Simulation summary

GGA-PBEsol run on tetragonal strontium calcium telluride (Sr₄CaTe₅) (space group I4/mmm), neutral V_{Sr} center (site 2 of 2), 30-site supercell, all Δμ = 0 relative to the elemental phases finished: E_f = 5.83 eV
MS0 run on cubic ruthenium palladium arsenide (RuPdAs) (space group F4̄3m), neutral V_{Pd} center, 48-site supercell, all Δμ = 0 relative to the elemental phases (remark: doubtful: it includes the strain energy of another functional's geometry) finished: E_f = 1.76 eV
MACE-MPA-0 (machine-learned potential) run on orthorhombic GeSi₇ (space group Pmn2₁), neutral Si_{Ge} center, silicon-rich, 32 atoms/cell finished: E_f = -0.01 eV
r2SCAN+SOC run on monoclinic Sc₄BiAsSe₂ (space group P2/m), neutral V_{Se} center (site 2 of 2), 32-site supercell, all Δμ = 0 relative to the elemental phases (remark: doubtful: it includes the strain energy of another functional's geometry) finished: E_f = 4.39 eV
SCAN+rVV10 run on alpha-Cs2CdI4 (space group P21/m), neutral I vacancy (5-fold site), 28-atom cell, from the pure elements (remark: doubtful: it includes the strain energy of another functional's geometry) finished: E_f = 3.19 eV
DFT-LDA run on Mg2ScZn (space group P4mm), neutral Mg-on-Zn antisite, 32-atom cell, from the pure elements (remark: doubtful: it includes the strain energy of another functional's geometry) finished: E_f = 0.54 eV
HSE run on tetragonal Na₂H₄AlO₄Cl (space group P4/nmm), neutral Al_{Na} center, 48-site supercell, all Δμ = 0 relative to the elemental phases (remark: doubtful: it includes the strain energy of another functional's geometry) finished: E_f = 5.44 eV
r2SCAN+rVV10 run on tetragonal BaYCuNiO₅ (space group P4mm), neutral Oᵢ center, 36-site supercell, all Δμ = 0 relative to the elemental phases finished: E_f = -0.81 eV
SG4 run on cubic intermetallic MgPt₆Pd (space group Fm3̄m), neutral Pd_{Mg} center, 32-site supercell, all Δμ = 0 relative to the elemental phases (remark: doubtful: it includes the strain energy of another functional's geometry) finished: E_f = 2.39 eV
SevenNet-0 (machine-learned potential) run on tetragonal copper aluminum phosphide (Cu₅AlP) (space group P4/mmm), neutral V_{Al} center, 28-site supercell, all Δμ = 0 relative to the elemental phases (remark: doubtful: it relaxed to a cell whose proportions differ from the given one's by over 8%) finished: E_f = 1.84 eV
r²SCAN run on monoclinic tantalum niobium vanadium carbide (Ta₃NbV₂C₃) (space group Cm), neutral v_{Ta} center (site 3 of 3), 27-site supercell, all Δμ = 0 relative to the elemental phases finished: E_f = 5.00 eV
rev-vdW-DF2 run on monoclinic Zr₃GeSi (space group C2/m), neutral V_{Zr} center (next to 2 Ge and 4 Si), 30-site supercell, all Δμ = 0 relative to the elemental phases (remark: doubtful: it includes the strain energy of another functional's geometry) finished: E_f = 3.87 eV
SG4 run on trigonal magnesium copper aluminum germanide (Mg₃CuAl₃Ge₂) (space group P31m), neutral V_{Al} center, 27-site supercell, all Δμ = 0 relative to the elemental phases (remark: doubtful: it includes the strain energy of another functional's geometry) finished: E_f = 1.00 eV
GGA-PBEsol run on cubic intermetallic PuPt₂ (space group Fd3̄m), neutral Pu_{Pt} center, platinum-rich, 24 atoms/cell finished: E_f = 4.40 eV
r²SCAN run on hexagonal intermetallic Ti₂Pd₂InGa (space group P6̄m2), neutral Ga_{In} center, 36-site supercell, all Δμ = 0 relative to the elemental phases finished: E_f = -0.69 eV
HSE run on cubic intermetallic YNi₄In (space group F4̄3m), neutral V_{Y} center, 24-site supercell, all Δμ = 0 relative to the elemental phases (remark: doubtful: it includes the strain energy of another functional's geometry) finished: E_f = 2.99 eV
OFR2 run on tetragonal intermetallic ScTiCu₄Al₂ (space group P4/mmm), neutral Cu_{Al} center (8-fold site), 32-site supercell, all Δμ = 0 relative to the elemental phases (remark: doubtful: it includes the strain energy of another functional's geometry) finished: E_f = 0.98 eV
PET-OMat-S (machine-learned potential) run on Mg2YSnN (space group P4/mmm), neutral Y vacancy, 30-atom cell, from the pure elements finished: E_f = 3.85 eV
GGA-PBEsol run on monoclinic lead tin mercury telluride (PbSn₂HgTe₄) (space group P2/m), neutral Pb_{Hg} center, 32-site supercell, all Δμ = 0 relative to the elemental phases finished: E_f = -0.63 eV
GGA-PBEsol run on rhombohedral intermetallic Ba₈RhPt₃ (space group R3̄m), neutral Oᵢ center, 24-site supercell, all Δμ = 0 relative to the elemental phases finished: E_f = -3.76 eV
PET-MAD-S 1.6 (machine-learned potential) run on tetragonal intermetallic CaNbPd₆ (space group P4/mmm), neutral V_{Pd} center (next to 2 Ca, 2 Nb and 8 Pd), 32-site supercell, all Δμ = 0 relative to the elemental phases finished: E_f = 2.01 eV
GGA-PBEsol run on TiSiGe (space group Fdd2), neutral Ti vacancy, 36-atom cell, from the pure elements finished: E_f = 3.71 eV
PET-OMat-S (machine-learned potential) run on hexagonal titanium tungsten nitride (Ti₂W₃N₅) (space group P6̄m2), neutral V_{N} center (site 3 of 3), 40-site supercell, all Δμ = 0 relative to the elemental phases finished: E_f = 0.64 eV
GGA-PBEsol run on monoclinic hafnium gallium carbide (Hf₅Ga₂C₃) (space group C2/m), neutral V_{Ga} center, 30-site supercell, all Δμ = 0 relative to the elemental phases finished: E_f = 2.94 eV
r²SCAN run on tetragonal intermetallic MgScNi (space group P4/mmm), neutral V_{Sc} center, 24-site supercell, all Δμ = 0 relative to the elemental phases (remark: doubtful) finished: E_f = 2.49 eV
mBEEF run on RbLiZnSe2 (space group I-4m2), neutral Zn-on-Li antisite, 25-atom cell, from the pure elements (remark: doubtful: it includes the strain energy of another functional's geometry) finished: E_f = 3.36 eV
r2SCAN+D3(BJ)+SOC run on monoclinic mercury(II) oxide (HgO) (space group C2/c), neutral Hᵢ center, mercury-rich, 36 atoms/cell (remark: doubtful: it includes the strain energy of another functional's geometry) finished: E_f = 0.19 eV
MACE-MPA-0 (machine-learned potential) run on rhombohedral scandium bismuth oxide (Sc₆BiO₁₂) (space group R3̄), neutral V_{Sc} center, 38-site supercell, all Δμ = 0 relative to the elemental phases finished: E_f = 12.13 eV
r²SCAN run on In4Ga2P3Sb3 (space group P1), neutral In vacancy (site 1 of 4), 36-atom cell, from the pure elements finished: E_f = 2.62 eV
r²SCAN run on rhombohedral lanthanum nickel titanium oxide (La₂NiTiO₆) (space group R3̄), neutral Liᵢ center, 30-site supercell, all Δμ = 0 relative to the elemental phases (remark: not the ground state) finished: E_f = 2.01 eV
MACE-MPA-0 (machine-learned potential) run on trigonal calcium yttrium copper germanide (CaYCu₂Ge₂) (space group P3̄m1), neutral V_{Cu} center, 24-site supercell, all Δμ = 0 relative to the elemental phases (remark: doubtful: it relaxed to a cell whose proportions differ from the given one's by over 8%) finished: E_f = 0.98 eV
SevenNet-0 (machine-learned potential) run on hexagonal zirconium chromium silicide (Zr₂Cr₃Si) (space group P6₃/mmc), neutral V_{Si} center, 36-site supercell, all Δμ = 0 relative to the elemental phases finished: E_f = 4.24 eV